Simulation summary

Calculations on TaCo2B2 (I4/mmm) (-2.25% (110) biaxial strain) with SevenNet-l3i5 (machine-learned potential) yield a lowest optical phonon at the zone centre (negative if imaginary) of 138.1 cm⁻¹.
Calculations on LaPt4Al3 (R-3m) (+1.5% (11-20) biaxial strain) with PBEsol yield a volume of 17.7 Å³ per atom.
With MACE-MPA-0 (machine-learned potential), we obtain for GeSi10C (P3m1) (+1.5% (11-20) biaxial strain) (remark: without LO-TO splitting) a top optical phonon of 621 cm⁻¹.
With r²SCAN, we obtain for MnRh2Al (Fm-3m) a volume of 13.6 Å³ per atom.
Calculations on Sc3Ni2Ga (P4/mmm) with PBEsol yield a lowest optical phonon at the zone centre (negative if imaginary) of 98.80 cm⁻¹, a resistivity from phonons at 300 K (in the basal plane) of 19.56 μΩ cm, a resistivity from phonons at 300 K (along c) of 36.99 μΩ cm, an electron-phonon coupling constant λ of 0.414 and an electrons' mean free path at 300 K of 4.631 nm.
With SevenNet-0+D3(BJ) (machine-learned potential), we obtain for K2TiF4Cl2 (C2/m) an energy of formation of -2.84 eV per atom.
Calculations on CaCu2SiP (I4mm) with PET-OMat-S (machine-learned potential) (remark: without LO-TO splitting) yield a top optical phonon of 419 cm⁻¹.
With PBEsol, we obtain for wurtzite magnesium telluride (P6_3mc) a shear modulus (Hill average) of 11.14 GPa, a Young's modulus (Hill average) of 30.32 GPa, an energy relative to the zinc blende structure of -1.57 meV/atom, a Poisson's ratio (Hill average) of 0.361 and a longitudinal speed of sound in a polycrystal of 3.685 km/s.